First-principles data

With r2SCAN meta-GGA, we obtain for a (101) slab of YAg₁₆Ga₇B₈S₃₂ [I4̄] a surface energy of 0.33 J/m².
With r2SCAN+rVV10, we obtain for a (100) slab of AuGa₃(NO₂)₄(NO₃)₁₆ [C2] (remark: perhaps lowered by a distortion) a surface energy of 0.22 J/m².